At the r2SCAN level, V12ZnSn3 (No. 47) shows a mean Bader atomic volume of vanadium of 13.3 Å3, a mean Bader atomic volume of zinc of 17.2 Å3 and a mean Bader atomic volume of tin of 23.1 Å3.
At the r2SCAN level, Ti3RuS6 (R-3) shows a mean Bader atomic volume of titanium of 9.0 Å3, a mean Bader atomic volume of ruthenium of 13.9 Å3 and a mean Bader atomic volume of sulfur of 21.7 Å3.